First-principles data

ZnO (space group P63mc) doped with 1.2×10²¹ cm⁻³ Bi (2.78% of the Zn sublattice), periodic array of neutral dopants, at the undoped r2SCAN lattice, no spin-orbit coupling
functional: r2SCAN meta-GGA
remark: not checked against measurements
ΔE of the lowest split CBM level (doped minus undoped): -1.537 eV
lowest-sublevel spectral weight of the split conduction band minimum (CBM): 23 %
ΔE of the second-lowest split CBM level (doped minus undoped): 0.362 eV
Bloch spectral weight of the next-to-lowest level of the split CB edge: 73 %

2H-phase MoTe2 (P63/mmc) with 1.56% N-for-Te substitution (dopant concentration 4.1×10²⁰ cm⁻³), bulk layered crystal, periodic array of neutral dopants, at the undoped r2SCAN+rVV10 lattice, no spin-orbit coupling
functional: TASK on r2SCAN+rVV10 geometries
remark: not checked against measurements; its carriers are neither clearly free nor bound
ΔE on doping of the lowest split CBM level (minority spin): 0.006 eV
spectral weight, lowest split CBM level (minority spin): 20 %
shift due to doping of the second-lowest minority-spin level arising from the splitting of the conduction band minimum (CBM): 0.066 eV
spectral weight of the second-lowest CBM-derived level (minority spin): 64 %

Ce_Ti-doped cubic SrTiO3 (Pm-3m) at 12.5% Ti-site occupancy (2.1×10^21 cm^-3), periodic array of neutral dopants, at the undoped r2SCAN lattice, no spin-orbit coupling
functional: LAK on r2SCAN geometries
remark: not checked against measurements; forms that distort the whole host were lower
ΔE of the lowest split CBM level (doped minus undoped): 0.069 eV
lowest-sublevel spectral weight of the split conduction band minimum (CBM): 64 %
ΔE of the second-lowest split CBM level (doped minus undoped): 0.716 eV
Bloch spectral weight of the next-to-lowest level of the split CB edge: 31 %

SiGe (F-43m) at a substitutional O doping level of 3.7×10²⁰ cm⁻³ (Ge-site dopant fraction x = 1.56%), ordered alloy, periodic array of neutral dopants, at the undoped r2SCAN lattice, site symmetry mm2, no spin-orbit coupling
functional: r2SCAN meta-GGA
remark: not checked against measurements
ΔE of the lowest split CBM level (doped minus undoped): -0.029 eV
lowest-sublevel spectral weight of the split conduction band minimum (CBM): 85 %
ΔE of the second-lowest split CBM level (doped minus undoped): 0.103 eV
Bloch spectral weight of the next-to-lowest level of the split CB edge: 7 %

2H-phase MoTe2 (P63/mmc) with 2.08% C-for-Te substitution (dopant concentration 5.4×10²⁰ cm⁻³), bulk layered crystal, periodic array of neutral dopants, at the undoped r2SCAN+rVV10 lattice, no spin-orbit coupling
functional: LAK on r2SCAN+rVV10 geometries
remark: not checked against measurements
ΔE of the lowest split CBM level (doped minus undoped): -0.240 eV
lowest-sublevel spectral weight of the split conduction band minimum (CBM): 21 %
ΔE of the second-lowest split CBM level (doped minus undoped): 0.057 eV
Bloch spectral weight of the next-to-lowest level of the split CB edge: 60 %

bulk BAs (F-43m) in which Ge substitutes for 3.12% of the B (N_Ge = 1.1×10²¹ cm⁻³), periodic array of neutral dopants, at the undoped r2SCAN lattice, no spin-orbit coupling
functional: LAK on r2SCAN geometries
remark: not checked against measurements
ΔE of the lowest split CBM level (doped minus undoped): -0.121 eV
lowest-sublevel spectral weight of the split conduction band minimum (CBM): 89 %
ΔE of the second-lowest split CBM level (doped minus undoped): -0.065 eV
Bloch spectral weight of the next-to-lowest level of the split CB edge: 8 %

2H-phase WSe2 (P63/mmc) with 2.08% O-for-Se substitution (dopant concentration 6.7×10²⁰ cm⁻³), bulk layered crystal, periodic array of neutral dopants, at the undoped r2SCAN+rVV10 lattice, no spin-orbit coupling
functional: r2SCAN on r2SCAN+rVV10 geometries
remark: not checked against measurements
ΔE of the lowest split CBM level (doped minus undoped): 0.021 eV
lowest-sublevel spectral weight of the split conduction band minimum (CBM): 71 %
ΔE of the second-lowest split CBM level (doped minus undoped): 0.069 eV
Bloch spectral weight of the next-to-lowest level of the split CB edge: 13 %
shift of the third-lowest component of the split CBM relative to the undoped CBM: 0.130 eV
spectral weight of the third-lowest level of the split bottom of the conduction band: 11 %

InGaZnO4 (R3m) with W on 4% of the In sites (4.9×10²⁰ cm⁻³), crystal with Ga and Zn in separate layers, periodic array of neutral dopants, at the undoped r2SCAN lattice, site symmetry 3m, no spin-orbit coupling
functional: TASK on r2SCAN geometries
remark: not checked against measurements; dopant states pin the Fermi level, so the carrier count is an estimate
doping-induced shift of the lowest sublevel of the split conduction band edge (majority spin): -0.060 eV
spectral weight carried by the lowest component of the split majority-spin conduction band edge: 72 %
doping-induced shift of the second-lowest sublevel of the split conduction band edge (majority spin): 0.172 eV
spectral weight of the second-lowest CBM-derived level (majority spin): 28 %

Si:S (Fd-3m, [S] = 3.9×10²⁰ cm⁻³, 0.781% of Si sites), periodic array of neutral dopants, at the undoped r2SCAN lattice, no spin-orbit coupling
functional: LAK on r2SCAN geometries
remark: not checked against measurements; its carriers are neither clearly free nor bound; the conduction band edge is ill-defined
ΔE of the lowest split CBM level (doped minus undoped): -0.219 eV
lowest-sublevel spectral weight of the split conduction band minimum (CBM): 41 %
ΔE of the second-lowest split CBM level (doped minus undoped): 0.027 eV
Bloch spectral weight of the next-to-lowest level of the split CB edge: 32 %
shift of the third-lowest component of the split CBM relative to the undoped CBM: 0.188 eV
spectral weight of the third-lowest level of the split bottom of the conduction band: 26 %

Zr-doped Zn2SnO4 (P4122), 12.5% Zr_Zn, 3.1×10²¹ cm⁻³, periodic array of neutral dopants, site beside 4 O, at the undoped r2SCAN lattice, site symmetry 1, no spin-orbit coupling
functional: HSE06 on r2SCAN geometries
remark: not checked against measurements; the host is distorted throughout the cell; another form is close in energy, and other methods may prefer it; the conduction band edge is ill-defined
ΔE of the lowest split CBM level (doped minus undoped): -1.675 eV
lowest-sublevel spectral weight of the split conduction band minimum (CBM): 37 %
ΔE of the second-lowest split CBM level (doped minus undoped): 1.047 eV
Bloch spectral weight of the next-to-lowest level of the split CB edge: 42 %

thallium-doped R3m InGaZnO4 with a dopant concentration of 3.1×10²¹ cm⁻³ (25% of the zinc sites), crystal with Ga and Zn in separate layers, periodic array of neutral dopants, at the undoped r2SCAN lattice, no spin-orbit coupling
functional: TASK on r2SCAN geometries
remark: not checked against measurements; its carriers are neither clearly free nor bound; the conduction band edge is ill-defined
doping-induced shift of the lowest sublevel of the split conduction band edge (majority spin): -1.003 eV
spectral weight carried by the lowest component of the split majority-spin conduction band edge: 72 %
doping-induced shift of the second-lowest sublevel of the split conduction band edge (majority spin): 1.434 eV
spectral weight of the second-lowest CBM-derived level (majority spin): 26 %

Ge (Fd-3m) with Cd on 0.781% of the Ge sites (3.4×10²⁰ cm⁻³), periodic array of neutral dopants, at the undoped r2SCAN lattice, no spin-orbit coupling, conduction band edge taken at L
functional: LAK on r2SCAN geometries
remark: not checked against measurements; its carriers are neither clearly free nor bound
ΔE of the lowest split CBM level (doped minus undoped): 0.023 eV
lowest-sublevel spectral weight of the split conduction band minimum (CBM): 84 %
ΔE of the second-lowest split CBM level (doped minus undoped): 0.119 eV
Bloch spectral weight of the next-to-lowest level of the split CB edge: 12 %